First-principles data

ordered PbSe0.25S0.75 in No. 221, +1.2% biaxial strain in the (001) plane
functional: PET-OMat-S (machine-learned potential)
minimum optical phonon frequency ω_min at the Γ point (imaginary modes negative): -51.28 cm⁻¹

YScAlN3 in No. 156, -0.8% biaxial strain in the (10-10) plane
functional: DFT-PBEsol
remark: doubtful: the gap is so narrow that the bands may be inverted
direction-averaged hole mass mh (harmonic mean): 0.425 m_e